[r2SCAN+rVV10] Lu4ReTe2 in I4/mcm, No. 140: highest plasma frequency = 3.95 eV, ratio of the highest to the middle plasma frequency = 4.5
[r2SCAN+rVV10] CsCu2Ti2Te8 in Cm: highest plasma frequency = 3.32 eV, ratio of the highest to the middle plasma frequency = 1.3